{"formula": "ZrSiO4 (amorphous)", "case": "reaction Si-O + NH3 → Si-NH2 + H-O of one molecule with one Si-O bond, one 1.64 Å Si–O bond chosen for a low transition state, attacked Si bonded to 4 O, leaving O bonded to 1 Si and 2 Zr at 100° and 137° to the bond, in the product", "xc": "r2SCAN+rVV10", "remark": "a learned potential made the glass; other bonds change too", "d(Si–O) between the attacked and leaving atoms [Å]": 2.96, "Si–N distance (attacked atom to the molecule's N) [Å]": 1.76, "N–H distance (N from the molecule, H the transferred atom) [Å]": 2.45, "distance between the leaving O and the transferred H [Å]": 0.97}